Computed values

When SnSiO₄ [Pmmm] is calculated with PBEsol, the density is 5.750 g/cm³, the mean distance to the nearest neighbour is 1.879 Å, the lattice constant a is 2.955 Å, the lattice constant b is 6.364 Å, the lattice constant c is 6.474 Å and the mean distance from Sn to its 6 nearest neighbours is 2.002 Å. We ran PBE on Ti₃Ge₂Si₄ [C222] and found that its density is 4.993 g/cm³, its mean distance to the nearest neighbour is 2.589 Å, its lattice constant a is 4.797 Å, its lattice constant b is 8.327 Å, its lattice constant c is 6.681 Å and its mean distance from Ti to its 10 nearest neighbours is 2.716 Å. We ran r2SCAN+D3(BJ) on W₂HfMoS₄Se₄ [Pm] and found that its density is 7.533 g/cm³, its mean distance to the nearest neighbour is 2.463 Å, its lattice constant a is 6.559 Å, its lattice constant b is 3.314 Å, its lattice constant c is 11.44 Å and its β of the conventional cell is 105.7 °. We ran PBE on Mg₉Zn₂CdO₁₂ [C2/m] and found that its density is 4.502 g/cm³, its mean distance to the nearest neighbour is 2.105 Å, its lattice constant a is 5.282 Å, its lattice constant b is 9.149 Å, its lattice constant c is 10.14 Å and its β of the conventional cell is 100.0 °. We ran PBEsol on FeCoPdNi [Pm] and found that its density is 9.847 g/cm³, its mean distance to the nearest neighbour is 2.442 Å, its lattice constant a is 6.045 Å, its lattice constant b is 2.670 Å, its lattice constant c is 9.199 Å and its β of the conventional cell is 107.5 °. When HfZr₅CN₅ [Cm] is calculated with r2SCAN, the density is 8.167 g/cm³, the mean distance to the nearest neighbour is 2.279 Å, the lattice constant a is 14.16 Å, the lattice constant b is 3.252 Å, the lattice constant c is 6.502 Å and the β of the conventional cell is 103.3 °. When La₃YAl₄O₁₂ [Im-3m] is calculated with PBEsol, the density is 6.332 g/cm³, the mean distance to the nearest neighbour is 2.030 Å, the lattice constant a is 7.504 Å, the mean distance from La to its 12 nearest neighbours is 2.661 Å and the mean distance from Y to its 12 nearest neighbours is 2.628 Å. When Hf₃Nb₂C₂N₃ [Imm2] is calculated with r2SCAN, the density is 11.37 g/cm³, the mean distance to the nearest neighbour is 2.244 Å, the lattice constant a is 3.194 Å, the lattice constant b is 4.500 Å, the lattice constant c is 16.00 Å and the mean distance from Hf to its 6 nearest neighbours is 2.258 Å. When Mn₂Co₂AlIn₃ [Fmmm] is calculated with PBE, the density is 7.953 g/cm³, the mean distance to the nearest neighbour is 2.722 Å, the lattice constant a is 6.551 Å, the lattice constant b is 8.697 Å, the lattice constant c is 8.783 Å and the mean distance from Al to its 8 nearest neighbours is 2.731 Å. When Cs₂Ag₂I₃Cl₃ [Fmm2] is calculated with PBE, the density is 4.271 g/cm³, the lattice constant a is 11.47 Å, the lattice constant b is 11.62 Å and the mean distance from Ag to its 2 nearest neighbours is 2.477 Å. We ran PBEsol on Ga₂Al₂SbP₃ [P3m1] and found that its density is 3.803 g/cm³, its mean distance to the nearest neighbour is 2.400 Å, its lattice constant a is 3.958 Å, its lattice constant c is 13.13 Å, its mean distance from P to its 4 nearest neighbours is 2.396 Å and its mean distance from Sb to its 4 nearest neighbours is 2.577 Å. When PtPdNi₂SiGe₃ [Pm] is calculated with PBEsol, the density is 9.692 g/cm³, the mean distance to the nearest neighbour is 2.375 Å, the lattice constant a is 5.483 Å, the lattice constant b is 3.497 Å, the lattice constant c is 5.940 Å and the β of the conventional cell is 90.17 °.